## A15 Nb₃Pt, (111) biaxial strain, ε = -3%
r2SCAN meta-GGA results
density of electronic states g(E) within roughly 0.2 eV on either side of the Fermi level: 1.079 states/eV per atom
energy difference ΔE with respect to the unstrained lattice: 28.84 meV atom⁻¹
average in-plane stress (tensile positive): -9.056 GPa

## AgCuIn2Se4 in Fmm2
DFT (PBE) results
average volume per atom: 27.1 Å3/atom

## perovskite magnesium metagermanate in Pnma, uniaxially strained by -3% along [001]
rigid-ion Morse (force field) results
energy difference ΔE with respect to the unstrained lattice: 8.611 meV atom⁻¹
axial stress under uniaxial loading (tensile positive): -9.822 GPa

## Co₃PdSi₄ in R3, (101̄0) biaxial strain, ε = +2%
PET-OMat-S (machine-learned potential) results
energy difference ΔE with respect to the unstrained lattice: 8.946 meV atom⁻¹
average in-plane stress (tensile positive): 6.022 GPa

## hexagonal close-packed thulium
DFT (PBEsol) results
lattice parameter along the a axis: 3.519 Å
unit-cell parameter c: 5.760 Å
calculated density: 9.080 g/cm³
average distance from each atom to its closest neighbor: 3.519 Å
smallest first-neighbour distance of thulium: 3.519 Å
d_max from Tm to its first coordination shell: 3.525 Å
measured: a = 3.537, c = 5.562 Å (hcp, 293 K), density 9.3 g/cm³ (hcp)

## CaEu in P4/mmm
r2SCAN meta-GGA results
remark: not the ground state; without LO-TO splitting
maximum zone-center phonon frequency (no LO-TO splitting): 125 1/cm

## BiS₆Sb₃ in R3m
PBE+D3(BJ) results
calculated density: 5.298 g/cm³
average distance from each atom to its closest neighbor: 2.722 Å
lattice parameter along the a axis: 3.914 Å
unit-cell parameter c: 54.33 Å
average S-site bond length (first coordination sphere): 2.789 Å

## SnS, sheet, +0.8% uniaxial strain along a shortest lattice vector
HSE06 hybrid DFT results
computed minimum direct energy gap: 1.881 eV